Calculated properties

At the r2SCAN on r2SCAN+rVV10 geometries level, a surface Hf atom (bonded to 5 O, and to F of the adsorbate; 1.7 Å below the adsorbate-free surface's top heavy atom) beside reacted HF (split into F (on Hf) and H (on O)) on clean amorphous HfO2 (adsorbate coverage of 0.84 per nm²) (remark: one small patch, and a learned potential made the glass; other products may be lower) shows a ground-state Bader charge of Hf of 2.67 e and a Hf Bader charge (core-hole state, incl. hole charge) of 2.84 e.